DFT results

AlTa4S8 (P63/mmc), (0001) surface by the study of adsorption in HSE06+D4 (starting from r2SCAN's structures) -> adsorption energy ΔE_H calculated with HSE06+D4 -1.03 eV
Ca₃O₁₆Sc₈Th (P2₁) by r²SCAN -> magnetization M 0.00 Bohr magnetons per atom
MoN₃Y (C2/c) by r²SCAN -> E_f -1.12 eV per atom
KSr7Al4Nb4O24 (P-43m) by r²SCAN -> density 5.32 g/cm³, E_coh 6.22 eV per atom, density of states at the Fermi level 0.307 per eV per atom
CaCoSi₂ (P2₁/m), (001) facet, no spin by r²SCAN -> E_vac − EF 3.27 eV
B₂HfO₆Pb (R3̄) by a fit to the RPA's screening (on r2SCAN's bands) -> screening wavenumber 1.38 Å⁻¹
Ni2SiP (Pnma) by r²SCAN -> E_f -0.41 eV per atom
BeCo23O24 (P1) by HSE06 (remark: the magnetic order is undecided) -> magnetization M 0.06 Bohr magnetons per atom